Computed values

crystal, space group, system, theory, result
Al2PSb, I-42d, -, HSE12, theoretical min. direct gap 2.012 eV
RbLi2BiCl6, "R-3, #148", -, PBEsol, theoretical min. direct gap 3.786 eV
PbB2Se4, "I422, #97", -, HISS+SOC, theoretical min. direct gap 2.297 eV
In2SnTeO8, Cmmm, -, HISS+SOC, theoretical min. direct gap 3.554 eV; hole effective mass (harmonic mean over directions) 1.515 mₑ
K2CdGeSe4, -, "film, in (100) orientation,, thickness: approx. 8 Å, indexing: ordered cell, substitution: Te for outermost Se", HSE06, theoretical min. direct gap 2.305 eV
SnGe(10-10) slab, "P6_3mc, #186", 3.7 Å thick hydrogen-passivated film, HSE12s, theoretical min. direct gap 1.856 eV
InSnI3(0001) slab, "R-3, #148", 7.8 Å thick layer, LDA, theoretical min. direct gap 1.978 eV
CdSn3Se4(10-10) slab, "R-3m, #166", 6.0 Å thick layer, HSE06, theoretical min. direct gap 0.501 eV